According to transition-state theory on RPBE with r2SCAN+rVV10's prefactor, an Ir monomer at a close-packed step on Cu(100) (remark: the same calculation in r2SCAN+rVV10 missed its lab check on barriers; the adatom is metastable, as it's lower once it enters or rearranges the surface) has a rate per path of hopping on the terrace (25 °C) of 6.1e-07 s⁻¹, a rate per path of hopping on the terrace (100 °C) of 0.0035 s⁻¹, a rate per path of hopping on the terrace (250 °C) of 66 s⁻¹ and a rate per path of hopping on the terrace (400 °C) of 16000 s⁻¹. At the transition-state theory on r2SCAN+rVV10 with RPBE's prefactor level, an isolated Ni adatom at the A-type step (square microfacet) of Co(0001) (remark: this method missed its lab check on barriers; only a scale, as the barrier is under 3 kT) shows a rate per path of hopping on the terrace (100 °C) of 1.7e+11 s⁻¹, a rate per path of hopping on the terrace (250 °C) of 3.8e+11 s⁻¹ and a rate per path of hopping on the terrace (400 °C) of 5.8e+11 s⁻¹.